We ran r²SCAN on Zn₃Ni₈GeSi₁₂ [P1] and found that its mean atomic volume is 13 Å³/atom.
When K₂Cs [Fd-3m] is calculated with r²SCAN, the elastic shear modulus is 1 GPa and the E-modulus is 4 GPa.
When Os₃As₂S₄ [P2₁/c] is calculated with r2SCANh, the E_f is -0.4 eV atom⁻¹.
When Sr₃BN₃ [P4/mmm] is calculated with r2SCAN+rVV10, the ρ_calc is 4.32 g cm⁻³, the energy above the convex hull of competing phases is -47 meV atom⁻¹ and the atomization energy per atom is 4.95 eV atom⁻¹.
When Hg₂V₉B₁₆ [R-3m] (no spin) is calculated with r²SCAN, the E_f is -0.7 eV atom⁻¹.
We ran r²SCAN on AlTaSi [Fdd2] (slab: large) and found that its H adsorption energy (r2SCAN) is -0.76 eV.
We ran r2SCAN+rVV10 on Bi₃Zr₅ [P6₃/mcm] and found that its mean atomic volume is 24 Å³/atom.
When GeSi₂Te₄S₂ [I-42d] is calculated with r²SCAN, the mean atomic volume is 30 Å³/atom.
We ran r²SCAN on Pb₂Li₆O₇ [P-1] and found that its mean atomic volume is 11 Å³/atom.
When GaFeB [Pmma] is calculated with r²SCAN, the E_f is -0.1 eV atom⁻¹.
When NbMnCo [Imma] is calculated with r²SCAN, the elastic shear modulus is 106 GPa and the E-modulus is 266 GPa.
When MoCr₂O₆ [P321] is calculated with r2SCAN+U, the net magnetic moment μ is 0.7 μ_B/atom.